Compound, Space group, Method, Result
Br3 Gd1 Y1, "C2/m, #12", HSE, computed bandgap energy 0.95 eV
Bi1 La1 Sn1, "Cmcm, #63", r2SCAN+rVV10, C11 99.2 GPa; C12 37.0 GPa; C13 50.3 GPa; C22 75.1 GPa; C23 33.1 GPa; C33 111 GPa
Hf6Ru5Ir, Immm, r²SCAN, formation energy -0.88 eV/atom
Ga4 La5 Pd1, "P4/mmm, #123", r²SCAN, perceptual lightness L* 82; a* -1; yellowness (b*) -1; chroma in the CIE L*a*b* colour space 2
Bi2 O5 Sr2, "Ima2, #46", r2SCAN shifted to the HSE06 gap + spin-orbit coupling, long-wavelength refractive index 2.24; optical dielectric constant 5.03; real part of the complex refractive index at 589 nm 2.43; static electronic birefringence 0.065; optical anisotropy Δn (589 nm) 0.124; optical absorption edge at 1 μm⁻¹ (direct transitions only) 2.27 eV
Co1 Ru1 Sc1 Sn1, "F-43m, #216", r²SCAN, average Bader charge of Sc 1.50 e; average Bader charge of Co -0.47 e; average Bader charge of Ru -1.16 e; average Bader charge of Sn 0.13 e
dipotassium terephthalate, "P21/c, #14", r2SCAN+rVV10, Vzz at the K nucleus 2.02 ×10²¹ V/m²; asymmetry parameter of the electric field gradient at K 0.55; size of the K NMR quadrupolar coupling CQ 2.95 MHz; highest-frequency K NQR line 1.55 MHz
HoPdTl, P-62m, r²SCAN, Vzz at the Tl nucleus -19.5 ×10²¹ V/m²; asymmetry parameter of the electric field gradient at Tl 0.45